Simulation summary

- YSc2InN in P4/mmm, neutral Y antisite on the Sc site, 30-atom cell: r2SCAN meta-GGA average outward breathing displacement of the defect's nearest neighbours 0.091 Å, largest host-atom relaxation distance 0.091 Å
- Sr2Pd3ZnSi4 in P-4m2, As-on-Si substitution (site 2 of 3), 12.5% As: GGA-PBEsol density of electronic states g(E) within roughly 0.4 eV on either side of the Fermi level 0.428 states/eV per atom
- Ti2CrIr in Fm-3m, vanadium-on-Cr substitution, 12.5% V: GGA-PBEsol density of electronic states g(E) within roughly 0.4 eV on either side of the Fermi level 0.892 states/eV per atom, spin polarization around the Fermi energy -31.58 %, total spin magnetic moment of the cell 5.936 μB, maximum local spin moment 1.546 μB
- SrTa4O11 in P6322, Si-on-O substitution (site 3 of 3), 1 in 22: r²SCANh theoretical largest spacing between adjacent energy levels near the Fermi level 2.598 eV, theoretical energy of the lowest unoccupied state relative to the highest occupied state 1.308 eV
- Nb3Mo5 in Im-3m: r2SCAN meta-GGA density of electronic states g(E) within roughly 0.4 eV on either side of the Fermi level 0.544 states/eV per atom
- LaNi4Cu in F-43m, Cd-on-Cu substitution, 1 in 4: HSE06 hybrid DFT substitutional energy -0.68 eV
- In4PAs3 in Pmn21, (100) surface plane, 8.5 Å film: HSE06 hybrid DFT VBM depth below vacuum 5.39 eV
- Ni6In2N in P4/mmm, neutral N interstitial, 36-atom cell: r²SCAN+rVV10 density of electronic states g(E) within roughly 0.4 eV on either side of the Fermi level 0.681 states/eV per atom
- Ru5Rh2Al7 in P2/m, Si-on-Al substitution (site 3 of 4), 1 in 14: HSE06 hybrid DFT density of electronic states g(E) within roughly 0.4 eV on either side of the Fermi level 0.327 states/eV per atom
- SrNiCuSi in P-6m2, (11-20) surface plane, 10.1 Å film: HISS density of electronic states g(E) within roughly 0.2 eV on either side of the Fermi level 0.418 states/eV per atom
- Ga5P4Sb in I-4, (100) surface plane, 8.8 Å film: GGA-PBEsol surface energy per unit area 1.00 J m-2
- ZrMnRh2 in Fm-3m, (110) surface plane, 8.9 Å film: HSE06 hybrid DFT theoretical bandgap 0.00 eV
- Hg8SeS3Te4 in C2: r2SCAN meta-GGA Hg2SeTe–Hg2STe mixing energy (I-42d endmembers as reference) 0.972 meV/atom
- CaAuSb in P63mc: GGA-PBEsol lowest ω_opt(Γ) (< 0 if imaginary) 52.38 cm⁻¹
- V9MoW in Cm: r2SCAN meta-GGA theoretical bandgap 0.00 eV
- TiAuAl in I4mm, (110) surface plane, 4.1 Å film: PET-MAD-S 1.6 (machine-learned potential) surface energy per unit area 1.49 J m-2
- WMnFeAl in F-43m, (110) surface plane, 4.1 Å film: SOGGA density of electronic states g(E) within roughly 0.2 eV on either side of the Fermi level 1.153 states/eV per atom, spin polarization around the Fermi energy -17.30 %, maximum local spin moment 1.765 μB
- Co3Pd, (0001) film, about 8 Å thick, with W for the outermost Pd: mTASK total magnetic moment per atom 1.28 μ_B/atom
- Si11C3 in Cm, Sb-on-Si substitution (site 7 of 11), 1 in 33: HISS+SOC density of electronic states g(E) within roughly 0.4 eV on either side of the Fermi level 0.086 states/eV per atom
- CrAu8Ag2 in P-1: GGA-PBEsol (remark: not the ground state) density of electronic states g(E) within roughly 0.4 eV on either side of the Fermi level 0.381 states/eV per atom, spin polarization around the Fermi energy 19.89 %, G_VRH 35.08 GPa, Hill-averaged Young's modulus 97.96 GPa, maximum local spin moment 3.612 μB, ν (Hill average) 0.396
- In4Al2P3Sb3 in R3: DFT-LDA density of electronic states g(E) within roughly 0.4 eV on either side of the Fermi level 0.111 states/eV per atom
- zinc-blende BeS in F-43m, Ir substituting for Be, 1 in 27: GGA-PBEsol (remark: doubtful) theoretical largest spacing between adjacent energy levels near the Fermi level 0.965 eV; vs expt.: undoped BeS (F-43m): band gap 5.5 eV
- VCr8 in I4/mmm, (100) surface plane, 8.5 Å film: r2SCAN meta-GGA (remark: doubtful: a missing or small moment may come from starting with too little spin, or none) work function φ 4.32 eV
- Rb4KF5 in I4/mmm, (100) surface plane, 7.9 Å film: GAM theoretical bandgap 4.45 eV
- TiGa2F8 in C2/m: HISS+SOC theoretical direct band gap 3.926 eV, direction-averaged hole mass m_h (harmonic mean) 1.310 m0
- GeSi11 in C222, neutral Li in an interstitial position, 24-atom cell, Ge-rich: HSE06 hybrid DFT (remark: doubtful: it includes the strain energy of another functional's geometry) formation energy E_f 0.52 eV
- La3Rh2PtSn3 in P31m, neutral Sn vacancy, 27-atom cell: rSCAN density of electronic states g(E) within roughly 0.4 eV on either side of the Fermi level 0.540 states/eV per atom
- ZnSnPSb in I212121: r2SCAN meta-GGA a-axis lattice constant 5.955 Å, unit-cell parameter b 5.993 Å, length of lattice vector c 12.03 Å
- Co4Pd8Ni3Pt in R3m: r2SCAN meta-GGA total magnetic moment per atom 0.82 μ_B/atom
- FeCo5Al6 in Cmmm: EAM (force field) lowest ω_opt(Γ) (< 0 if imaginary) 26.18 cm⁻¹
- KNaTl2Br4 in P2/m, Pb-on-Tl substitution (site 1 of 2), 1 in 8: GGA-PBEsol total spin magnetic moment of the cell 0.999 μB, maximum local spin moment 0.235 μB
- Mo3Ir in Pm-3n, Pd-on-Ir substitution, 1 in 8: GGA-PBEsol density of electronic states g(E) within roughly 0.4 eV on either side of the Fermi level 1.066 states/eV per atom